First-principles data

1. amorphous HfO2 with 6.7 OH per nm², reaction C8H11O3Si* + H* → C8H12O3Si at a full inhibitor layer of trimethoxy(phenyl)silane (bound by SiPh(OMe)3 + H* → SiC8H11O2* + CH4O; 2.5 per nm²), 1.19 nm² cell: rev-vdW-DF2//r2SCAN+rVV10 (remark: r2SCAN+rVV10 missed its lab check on layers' densities and losses; an unconfirmed saddle; one patch of a glass that a learned potential made) activation energy 1.10 eV